DFT results

otherwise clean Ge (001)-2×1 surface with +1.5% in-plane lattice strain, reaction SiH3* → SiH2* + H* (decomposition of an adsorbed fragment; the group's H moves to a surface Ge atom that is three or more bonds from its site, and its Si atom bonds to a surface Ge atom that is two bonds from its site) at the two atoms of one dimer (Ge-SiH3 and Ge-H), 2.64 nm² slab cell / r²SCAN+rVV10 (remark: not checked against measurements) / best-site reaction energy to the product, among the sites sampled: -0.19 eV
Si42C10O64 model of amorphous silicon oxycarbide containing 9 at.% carbon and no hydrogen, reaction Si-O + CH3OH → Si-OCH3 + H-O of one molecule with one Si-O bond, single typical site: bond length 1.67 Å, Si under attack with 3 O and 1 C neighbors, departing O with 2 Si neighbors and a bond angle of 131° / rev-vdW-DF2 on r²SCAN+rVV10 geometries (remark: the same calculation in r2SCAN+rVV10 missed its lab check on reaction energies; the glass is a bond-switching model) / E(product) − E(empty glass) − E(free molecule): 0.95 eV
LiF(100) surface, ligand transfer F* + Al(NMe2)3 → NMe2* + AlF(NMe2)2, which hands NMe2 to a top Li atom (originally bonded to 5 F), lateral cell area of 1.18 nm² / ωB97M-V//r²SCAN+rVV10 (remark: not checked against measurements; a surface atom is also pulled from its site) / energy of the adsorbed products relative to the separated reactants, before desorption: 0.76 eV
the reaction Si3H8* → SiH3SiHSiH3* + H* on Si-terminated tetragonal WSi2(112) precovered with 12.9 O per nm², 1.24 nm² cell / optB88-vdW//rev-vdW-DF2 (remark: not checked against measurements; the surface itself rearranges; it may split as it lands; may include a further rebuilding of the surface) / energy change of the surface reaction, each species adsorbed on its own: -0.20 eV
the reaction ZrCp2Cl2* + Al(N(CH3)2)2* → ZrCp2Cl* + Al(N(CH3)2)2Cl* on Al-terminated D023-ZrAl3(110) / RPBE//rev-vdW-DF2 (remark: this method puts whole depositions too far uphill) / energy change of the surface reaction, each species adsorbed on its own: -0.20 eV
silicon-rich amorphous SiN:H containing 13 at.% hydrogen (modeled as Si52N56H16), reaction Si-Si + H2 → Si-H + H-Si of one molecule with one Si-Si bond, Si–Si scission at a site chosen as representative, 2.43 Å bond, target Si bound to 1 H, 2 N and 1 Si, leaving-group Si to 3 N and 1 Si at 91°, 98° and 145° to the cleaved bond / r²SCAN+rVV10 (remark: this method missed its lab check on reaction energies; the glass is a bond-switching model) / E(product) − E(empty glass) − E(free molecule): 0.03 eV
OH-covered wurtzite ZnO(0001) with 5.6 bridging OH groups per nm², reaction O-SnBr3* + H2O → O-SnBr2(OH)* + HBr (co-reactant's ligand exchange; following O-H* + SnBr4 → O-SnBr3* + HBr; the grafted Sn is bonded to one O and one OH of the surface), 1.08 nm² slab cell / HSE06-D3(BJ)//r²SCAN+rVV10 (remark: not checked against measurements; other bonds change too; the polar slab has an unscreened field; the reference surface relaxed to a lower form) / reaction energy after desorption of the gaseous product, relative to the separated reactants: 0.79 eV
reaction Cu(cyclo[CCHCHCHCH])* → Cu* + cyclo[CCHCHCHCH]* on Al/Cu-terminated θ-CuAl2(101) / optB88-vdW//rev-vdW-DF2 (remark: this method puts whole depositions too far uphill) / energy change of the surface reaction, each species adsorbed on its own: -0.19 eV
elementary step SiFCH3* + * → CH3* + SiF* on Si-terminated Mo5Si3(110) / rev-vdW-DF2 (remark: not checked against measurements) / energy change of the surface reaction, each species adsorbed on its own: 0.34 eV
Si3N4(0001) (β phase) covered by NH2 at 6.0 per nm² and NH at 6.0 per nm², etch step (*N)2SiF2 + HF(g) + HF(g) → (*N)SiF3 + *NH + HF(g) (HF breaking the Si-N back bond, with a second HF as the proton's relay; once the site has reacted with 1 HF; the site also has a dative bond to *NH2), lateral cell area of 1.50 nm² / r²SCAN+rVV10 (remark: not checked against measurements; other bonds change too) / E_rxn at the best site found, isolated reactants to isolated products: -1.63 eV
slab of AlN(10-10) with one NH2 adsorbed at each top-layer Al site and one H at each top-layer N site, etch step *Al + *NH2 + HCl(g) → *Al-Cl + NH3(g) (HCl turning NH2 into NH3; once the site has reacted with 1 HCl), periodic slab with a lateral area of 0.93 nm² / RPBE//r²SCAN+rVV10 (remark: not checked against measurements; includes the relief of any strain from the step before) / relative energy of the separated products (separated reactants = 0): 0.77 eV / reaction energy ΔEr (free reactants to adsorbed products, desorption excluded): 3.46 eV
OH-functionalized amorphous SiO2 (4.1 groups/nm²), reaction O-H* + O-InCl2* → (O)2InCl* + HCl (later ligand exchange; following O-H* + InCl3 → O-InCl2* + HCl; the grafted In is bonded to one O and one OH of the surface), periodic cell with a 1.45 nm² cross section / r²SCAN+rVV10 (remark: not checked against measurements; may be largely strain; one patch of a glass that a learned potential made) / reaction energy to the separated products: 1.61 eV / ΔE_rxn to the adsorbed products, prior to product desorption: 1.33 eV / desorption energy E_des of the gaseous product: 0.28 eV